## Sc2MgC (R-3m), on the lattice of MgSc2O
PBEsol results
resistivity times mean free path, ρλ (in the basal plane): 10.88 10⁻¹⁶ Ω m²
resistivity times mean free path, ρλ (along c): 46.56 10⁻¹⁶ Ω m²

## RhTa2 (I4/mcm)
PBEsol results
resistivity times mean free path, ρλ (in the basal plane): 16.19 10⁻¹⁶ Ω m²
resistivity times mean free path, ρλ (along c): 13.27 10⁻¹⁶ Ω m²
Poisson's ratio (Hill average): 0.355
longitudinal speed of sound in a polycrystal: 4.741 km/s
transverse speed of sound in a polycrystal: 2.247 km/s
elastic Debye temperature: 294.4 K